Calculations on C4Ge2PbSi3Sn2 [P1, No. 1] with DFT (LDA) (remark: doubtful: it includes the strain energy of another functional's geometry) yield an energy of mixing from Sn3Si3C4Ge2 and Pb3Si3C4Ge2 in the Cm structure of 30.06 meV/atom.